Calculated properties

Task: estimate the r²SCAN+U result for BaCoF4 (space group Cc) (remark: without LO-TO splitting).
Answer: top zone-centre optical mode 489 cm-1

Q: What does r²SCAN+U give for Co2FeGeO6 (space group R3) (remark: without LO-TO splitting)?
A: The top zone-centre optical mode is 712 cm-1.

Task: estimate the DFT (r2SCAN) result for jeppeite (K2Ti6O13) (space group C2/m) (remark: without LO-TO splitting).
Answer: top zone-centre optical mode 918 cm-1

Q: What does r²SCAN+U give for BaSrNbWO6 (space group F-43m) (remark: has imaginary modes; without LO-TO splitting)?
A: The top zone-centre optical mode is 752 cm-1.

Q: What does r²SCAN+U give for Cu8Fe2O5(PO4)4 (space group C2) (remark: without LO-TO splitting)?
A: The top zone-centre optical mode is 1103 cm-1.

Q: What does DFT (r2SCAN) give for MgSnF6 (space group R-3) (remark: without LO-TO splitting)?
A: The top zone-centre optical mode is 627 cm-1.

Q: What does r²SCAN+rVV10 give for Mg2CdZn2Te5 (space group I-4m2) (remark: without LO-TO splitting)?
A: The top zone-centre optical mode is 300 cm-1.

Q: What does r²SCAN+U give for SrMnN2 (space group P2_1/c) (remark: without LO-TO splitting)?
A: The top zone-centre optical mode is 676 cm-1.